Simulation summary

We ran r²SCAN+rVV10 on the band of the C-C stretch of CH3 bonded to C (mixed with the N-C stretch of CH2 bonded to C and N; the lower in wavenumber of 2 such; one mode per cell) at the reacting site before the step (O)2Hf(NEtMe)2* + H2O → (O)2Hf(NEtMe)(OH)* + HNEtMe (earlier: Hf(NEtMe)4 binds at O-H and loses NEtMe as HNEtMe, then the grafted group loses NEtMe as HNEtMe to another O-H) on amorphous SiO₂ surface with 4.1 OH groups per nm² (1.5 nm² per periodic cell) (remark: such values missed their lab check in r2SCAN+rVV10; one small patch, and a learned potential made the glass) and found that its harmonic wavenumber is 898 cm-1 and its harmonic wavenumber with D in place of H is 744 cm-1.